Simulation summary

[Pd(H₂O)₄]²⁺(aq) + NH₃(aq) ⇌ [Pd(NH₃)(H₂O)₃]²⁺(aq) + H₂O | r2SCAN-D4/SMD//B3LYP-D4 with no outer waters (remark: the same calculation in ωB97M-V/SMD missed its lab check; the method's mean absolute error on like measurements is 8.8 log units) | log10 of the binding constant at 25 °C: 15.7
[Hg(H₂O)₆]²⁺(aq) + NH₃(aq) ⇌ [Hg(NH₃)(H₂O)₅]²⁺(aq) + H₂O | ωB97M-V/SMD//B3LYP-D4 with no outer waters (remark: this method missed its lab check; the method's mean absolute error on like measurements is 8.1 log units) | log10 of the binding constant at 25 °C: 10.2 | standard Gibbs energy of reaction at 25 °C: -58.3 kJ/mol
reaction of [Ni(H₂O)₆]²⁺ with C₃H₃N₂⁻ in water to give [Ni(C₃H₄N₂)(OH)(H₂O)₄]⁺ and H₂O, ligand, in any protonation state: imidazole | PBE0-D3(BJ)/SMD//B3LYP-D4 with 12 explicit outer waters (remark: the same calculation in ωB97M-V/SMD missed its lab check; the method's mean absolute error on like measurements is 2.2 log units) | log10 of the binding constant at 25 °C: 13.0
binding of SO₃²⁻ to [Co(H₂O)₆]²⁺ yielding [Co(SO₃)(H₂O)₅] + H₂O in aqueous solution, ligand, in any protonation state: sulfite | PBE0-D3(BJ)/SMD//B3LYP-D4 with no outer waters (remark: the same calculation in ωB97M-V/SMD missed its lab check; the method's mean absolute error on like measurements is 8.8 log units) | log10 of the binding constant at 25 °C: 16.1